Computed values

compound; system; functional; remark; transition level above valence band of ZnO (+4/+3) [eV]
O vacancy with added 2 H near the interface of amorphous Al2O3 on ZnO(11-20); depth in ZnO = 0.5 Å, relative to interface 1; HISS; "one site in one model; a metastable level in HSE06; the passivant doesn't stay bonded at the defect; a nearby site is lower; a lower state of another sort isn't counted; the same calculation in HSE06 missed its lab check"; 2.53